Computed values

At the GFN1-xTB (tight binding) level, CSi₅N₈ [R3̄m] (remark: without LO-TO splitting) shows an ω_max(Γ) of 849 1/cm.